DFT results

At the r²SCAN level, the (100) surface of VMo5 (space group Cmmm) (4.4 Å film) shows a mean distance to the nearest neighbour of 2.511 Å, a distance between the film's outermost nuclei of 2.087 Å and a shortest distance between two atoms of 2.479 Å.